First-principles data

Crystal, Space group, System, Method, Remark, Result
rupture of the Ge–O linkage of GeF₃–OSi(OH)₃ (a molecular model of germanium silicate) on reaction with HF in water, -, "explicit solvation by 3 further H2O, 1 mol dm⁻³ etchant, by an associative mechanism", B3LYP-D4/C-PCM, this method missed its lab check, increase in Gibbs energy at 25 °C across the pair of points setting the barrier in ωB97M-V 39.2 kJ/mol
gaseous HfF(NH3), -, name: amminefluorohafnium, binary-encounter-Bethe (BEB) theory on G0W0 levels//ωB97X-D3(BJ), not checked against measurements, total ionisation cross section σ_ion for 50 eV electrons 11.5 Å²; total ionisation cross section σ_ion for 70 eV electrons 11.5 Å²; total ionisation cross section σ_ion for 100 eV electrons 10.9 Å²; total ionisation cross section σ_ion for 200 eV electrons 8.47 Å²; total ionisation cross section σ_ion for 500 eV electrons 4.97 Å²; total ionisation cross section σ_ion for 1000 eV electrons 3.02 Å²
a-GaZnO (Ga:Zn = 1:5), -, "Zn atom (bonded to 3 O; to 4 O without the defect; 2.38 Å from the defect) at an O vacancy holding one H (charge +1; as H on metal; the missing O was bonded to 1 Ga and 3 Zn; nearest metals Zn at 1.9 Å, Ga at 2.0 Å, Zn at 2.0 Å, Zn at 2.4 Å and Zn at 3.1 Å)", r2SCAN, such values missed their lab check; a learned potential made the glass, ⁶⁷Zn NMR quadrupolar coupling parameter C_Q 46.6 MHz; η_Q 0.48
a-InZnO (In:Zn = 1:2), -, "O atom (bonded to 1 In and 3 Zn; 3.04 Å from the defect) at interstitial H (charge +1; as a hydroxyl; nearest metals Zn at 2.2 Å, In at 2.5 Å, In at 2.7 Å, Zn at 2.8 Å and Zn at 2.9 Å)", r2SCAN, "not checked against measurements; a learned potential made the glass; without the cell's charged background, about 0.2 eV higher per unit of positive charge; with the core hole its sign may differ", "O 1s binding energy shift without final-state effects, relative to the O average in the defect-free film 0.19 eV; change in the atom's initial-state O 1s binding energy on introducing the defect -0.26 eV"
β-Ga₂O₃, C2/m, "Pb_Ga, Ga site surrounded by 6 O atoms averaging 2.00 Å away, m_tot(q = 0) = 1 μB, m_tot(q = -1) = 0 μB", r2SCAN, one charge is never the lowest (negative U); the host also self-traps holes; such values missed their lab check, free-to-bound emission linewidth at 0 K (hole capture in charge state -1) 0.50 eV
sapphire (Al₂O₃), -, "Zr_Al-La_Al complex, charge 0, spin 1/2, about C3 symmetry, nucleus: Al with 6 O at 1.83 to 2.00 Å, 2.89 Å from the atom with the most spin, mean of 3 alike", DD-PBE0 on HSE06 geometries, -, ²⁷Al nuclear quadrupole coupling constant (NQCC) 4.07 MHz; spin density integrated over the atom's Voronoi cell 0.002 electrons
a-InZnO (In:Zn = 5:1), -, "Zn atom (bonded to 4 O; 3.73 Å from the defect) at an O vacancy holding one H (charge -1; as H on metal; the missing O was bonded to 4 In; nearest metals In at 1.9 Å, In at 2.0 Å, In at 2.3 Å, In at 2.9 Å and Zn at 3.7 Å)", LAK on r2SCAN geometries, "such values missed their lab check; a learned potential made the glass; it may ionize in a larger cell; metals trap two of the electrons, and in HSE06 such forms are almost never as stable as charge +1", ⁶⁷Zn NMR quadrupolar coupling parameter C_Q -18.9 MHz
4H-SiC, P63mc, "B on C's site next to Mg on Si's site, on the quasi-cubic site of C and the quasi-cubic site of Si, net spin 0 μB at charge -1 and 1 μB at charge -2, in a metastable form at charge -1", DD-r2SCAN + one-dimensional multiphonon theory with HSE06 coupling, "other routes probably dominate; depends on where the coupling is taken; such values missed their lab check badly, and real capture can be far faster", "σ_p (direct multiphonon, 300 K, q = -2) 3.5e-23 cm²"
InN(0001) surface with spectator H adatoms away from the reaction site, -, "reaction In(CH3)3(g) + NH2* → NH(In(CH3)2)* + CH4(g) (exchange with a surface group; the two bonds swap partners) at a surface In atom, H on 3 of every 4 surface atoms, including a neighbouring In, 1.30 nm² slab cell", rev-vdW-DF2//r2SCAN+rVV10, not checked against measurements; the surface rearranged as it relaxed, precursor-state adsorption energy before reaction (negative = bound) -0.53 eV
"reaction 5 Ti(CH₃CH(CH₃)O)4(g) + 6 SiH₃Cl(g) -> Ti₅Si₃(s) + 20 CH₃C(CH₃)O(g) + 3 SiH₂Cl₂(g) + 16 H₂(g), per formula unit of Ti₅Si₃", -, -, ωB97M(2) with measured sublimation enthalpies and rev-vdW-DF2's formation energy of the solid, the same calculation in ωB97M-V missed its lab check, ΔH_rxn(298 K) 25.20 eV
NbN, P-6m2, "Os_Nb, chemical-potential range limited by precipitation of the pure elements or by vacancies forming spontaneously, without other compounds as competing phases", RPBE on r2SCAN geometries, not checked against measurements, "solution energy of Os under Nb-rich conditions, relative to bulk Os 4.36 eV; solution energy of Os under N-rich conditions, relative to bulk Os 2.45 eV"
reaction Ti(C6H6)2(g) + 3/2 N2H4(g) → TiN(s) + 2 C6H6(g) + 2 NH3(g), -, -, r2SCAN+rVV10//rev-vdW-DF2, "this method missed its lab check, putting depositions too far uphill", reaction energy (electronic) -5.92 eV; ΔG at 200 °C with each gas at 1 bar -6.93 eV; ΔG at 300 °C with each gas at 1 bar -7.12 eV; ΔG at 400 °C with each gas at 1 bar -7.31 eV
IrCl3 adsorbed on Si-terminated IrSi(011) (axes b < a < c) precovered with 3.8 N(CH3)2 per nm², -, cell cross-section 1.57 nm^2, optB88-vdW//rev-vdW-DF2, "the same calculation in rev-vdW-DF2 missed its lab check on clean surfaces; the layer rearranges into a higher form than its reference, and a lower one may exist; an adsorbed state may be short-lived; it may split as it lands", ΔE_ads (negative for stable adsorption) -4.22 eV
IrO₂, P4₂/mnm, "Pᵢ, lowest-energy P interstitial, CN = 3 O, off-lattice displacement of host Ir", r2SCAN, "rough, from a coarse k-mesh", relaxation volume ΔV_rel 17.0 Å^3
a-GaZnO (Ga:Zn = 2:1), -, "O atom (bonded to 2 Ga and 1 Zn; 2.64 Å from the defect) at interstitial H (charge +1; as a hydroxyl; nearest metals Ga at 2.4 Å, Zn at 2.5 Å, Zn at 2.6 Å, Ga at 2.7 Å and Ga at 3.0 Å)", LAK on r2SCAN geometries, such values missed their lab check; a learned potential made the glass; includes a lasting rearrangement of the glass, ¹⁷O C_Q 5.31 MHz
the reactant complex of the gas-phase ligand exchange GaH2(CH3) + AlH3 → GaH3 + AlH2(CH3), -, singlet, ωB97M-V//ωB97X-D3(BJ), not checked against measurements, enthalpy relative to the separated reactants at 298 K -121.1 kJ/mol
surface reaction SiH₄* → SiH₃* + H* on the (110) face of CsCl-type RuSi with mixed Ru–Si termination and 6.2 preadsorbed CO per nm², -, cell cross-section 0.97 nm^2, RPBE//rev-vdW-DF2, not checked against measurements; it may split as it lands, reaction energy for separately adsorbed reactants and products -0.25 eV
gaseous BF(NH3), -, name: amminefluoroboron, binary-encounter-Bethe (BEB) theory on G0W0 levels//ωB97X-D3(BJ), not checked against measurements, total ionisation cross section σ_ion for 10 eV electrons 0.0280 Å²; total ionisation cross section σ_ion for 12 eV electrons 0.340 Å²; total ionisation cross section σ_ion for 15 eV electrons 0.972 Å²; total ionisation cross section σ_ion for 20 eV electrons 2.10 Å²; total ionisation cross section σ_ion for 30 eV electrons 4.06 Å²; total ionisation cross section σ_ion for 50 eV electrons 5.81 Å²
alpha-quartz GeO₂, P3₁21, "V_O-F_O complex, charge 0, spin 1/2, about C1 symmetry, nucleus: O with 2 Ge at 1.76 to 1.77 Å, 4.38 Å from the atom with the most spin", r2SCAN on HSE06 geometries, this charge is never the stable one, oxygen-17 quadrupole coupling constant (QCC) -6.79 MHz; spin density integrated over the atom's Voronoi cell 0.047 electrons
(CH₃)₃CNH₂* on p-cymene-precovered Ru(0001) (0.6 cymene/nm²), -, "1.59 nm² cell, cymene: p-cymene", rev-vdW-DF2, -, smallest bond length between N of the adsorbate and Ru of the surface 2.24 angstrom; longest C–C bond in the adsorbed species 1.54 angstrom; length of the C–N bond in the adsorbed state 1.51 angstrom
Si₂N₂O, Cmc2₁, "P_Si-P_Si complex, charge -1, spin 1/2, about C1 symmetry, nucleus: Si with 1 O at 1.63 Å and 3 N at 1.71 to 1.74 Å, 2.98 Å from the atom with the most spin", DD-PBE0 on HSE06 geometries, this charge is never the stable one, spin density integrated over the atom's Voronoi cell 0.013 electrons
Si vacancy with added 2 H near the interface of HfO2/SiO2 on Si(001), -, "top interface SiO₂/Si(001), no. 1, 3.0 Å on the Si side", r2SCAN, one site in one model; shallow levels aren't counted, most stable defect charge state with the Fermi energy at the top of the silicon valence band 0.00 e; stable charge state at the Si CBM -1 e
single Ga atom adsorbed on Si(111) with a monolayer of H (one atop each top-layer Si atom), -, -, HSE06//r2SCAN+rVV10, the same calculation in r2SCAN+rVV10 missed its lab check on barriers; the program warned about an electronic state, lowest-barrier direction's hop activation energy 0.072 eV
extra Pb atom in organosilicate glass (SiCOH) with CH₂ as a quarter of its bridges, -, E_F halfway between the valence and conduction band edges, HSE06 on r2SCAN geometries, not checked against measurements; the glass is a bond-switching model; no lower charge was tried, energetically favoured charge state 0.00 e
INT1 on the aqueous pathway for OH⁻ scission of the Si–Si bond of the silicon model cluster Si(SiH₃)(OH)₂–SiH₃, -, "no further explicit waters, etchant at 1 mol/L, associative path; at this point: adduct", ωB97M-V/SMD//B3LYP-D4, -, Si-Si Wiberg bond order (bond to the leaving group) 0.84; IAO charge on the central Si atom 1.27 e; IAO charge q(Si) of the leaving atom 0.23 e
monoclinic HfO2, P21/c, "Y on Hf's site next to interstitial Cu, charge -2", r2SCAN, "such values missed their lab check, which had only other elements", "initial-state shift in Hf 4f core-electron binding energy (ΔCEBE) from its perfect-crystal value, for a single atom 2.6 Å from the defect center -0.40 eV; initial-state shift in Hf 4f core-electron binding energy (ΔCEBE) from its perfect-crystal value, for a single atom 2.7 Å from the defect center -0.76 eV; initial-state shift in Hf 4f core-electron binding energy (ΔCEBE) from its perfect-crystal value, for a single atom 2.8 Å from the defect center -0.68 eV; initial-state shift in Hf 4f core-electron binding energy (ΔCEBE) from its perfect-crystal value, for a single atom 3.9 Å from the defect center -0.81 eV"
cubic Y2O3, Ia-3, "Zn on Y's site, on the Y site with 6 O neighbours at a mean 2.28 Å, net spin 1 μB at charge -2 and 0 μB at charge -3", r2SCAN, "it has rearranged away from the named sites; one charge is never the lowest (negative U); the host also self-traps holes; such barriers missed their lab check, and real ones can be far lower", "nonradiative hole capture barrier in the Marcus approximation, charge state -3 before capture 1.85 eV"
Ge(100)-2×1 with both atoms of every dimer capped by a single H, -, "reaction Ge-H* + Ti(OiPr)4 → Ge-Ti(OiPr)3* + iPrOH (ligand exchange on a hydrogen-ended surface), periodic surface cell, 1.28 nm²", r2SCAN+rVV10, crowded by its periodic images; the saddle may be that of another motion, TS distance between the H and O atoms that become bonded 1.04 angstrom; TS distance between the Ti and Ge atoms that become bonded 3.71 angstrom; d(Ge–H) at the TS (bond cleaved) 2.10 angstrom; d(Ti–O) at the TS (bond cleaved) 2.00 angstrom; minimum possible magnitude of the imaginary frequency at the saddle point 36 cm⁻¹
the aqueous equilibrium [Sn(C6H4O2)(H2O)2] ⇌ [Sn(C6H4O2)(OH)]⁻ + H2O + H⁺, -, "ligand, in any protonation state: catecholate", PBE0-D3(BJ)/SMD//B3LYP-D4 with no outer waters and a literature proton hydration energy, the same calculation in ωB97M-V/SMD missed its lab check; the method's mean absolute error on like measurements is 4.1 log units, acid dissociation constant (pKa) at 25 °C 6.6
hydroxylated bixbyite In₂O₃(111) surface with 3.4 bridging OH groups per nm², -, "surface O atom (bonded to In, and to Si of the adsorbate; 0.6 Å above the adsorbate-free surface's top heavy atom) beside the adsorbed product of the step O-H* + SiH2(NEt2)2 → O-SiH2(NEt2)* + HNEt2, adsorbate coverage of 0.56 per nm²", r2SCAN ΔSCF on r2SCAN+rVV10 geometries, "its lab check passed, but had no case like this; the product may have lower forms", binding energy E_b of the oxygen 1s level with respect to the vacuum level of the surface without adsorbates (calibrated to one measured line) 534.59 eV; O 1s relative binding energy (substrate line set to zero) 0.72 eV; ΔBE_initial(O 1s) vs. substrate peak -0.30 eV; O 1s final-state shift vs. the substrate line 1.02 eV
H loss from adsorbed Ni(CH₂CHCH₂) to give Ni(CH₂CHCH)* and H* on the Al/Ni termination of NiAl(110) after preadsorption of 6.4 Al(CH₃)/nm², -, cell cross-section 0.94 nm^2, optB88-vdW//rev-vdW-DF2, "the same calculation in rev-vdW-DF2 missed its lab check on clean surfaces' barriers; the layer rearranges into a higher form than its reference, and a lower one may exist; an adsorbed state may be short-lived", activation barrier for the back reaction starting from separately adsorbed products 0.37 eV
gaseous NbCl5(NMe3), -, name: pentachloro(trimethylamine)niobium, ωB97X-D3(BJ), -, minimum center–ligand bond length r(Nb–Cl) 2.253 angstrom; longest Nb–Cl distance from the central atom to a ligand 2.314 angstrom; Nb–N distance 2.491 angstrom; smallest ∠(Cl–Nb–Cl) 88 degrees; widest angle at niobium between two Nb–Cl bonds 170 degrees; smallest Cl–Nb–N valence angle 81 degrees